Computed values

[r²SCAN+rVV10] AgHgRbS2 (Cmme): net magnetization = 0.00 μB per atom
[r²SCAN+rVV10] B3F12K2Na (P212121): net magnetization = 0.00 μB per atom
[r²SCAN+rVV10] Be2Cl6Ra (P-1): net magnetization = 0.00 μB per atom
[r²SCAN] Li2HfN2 (P-3m1): net magnetization = 0.00 μB per atom
[r²SCAN] ScTiN2 (P4/mmm): net magnetization = 0.00 μB per atom
[r²SCAN] LiO6ScTe2 (R3): net magnetization = 0.00 μB per atom
[r²SCAN] antiperovskite Mn3CuN (Pm-3m) (remark: the magnetic order is undecided): net magnetization = 2.14 μB per atom
[r²SCAN+rVV10] Br3IZn (Fddd): net magnetization = 0.00 μB per atom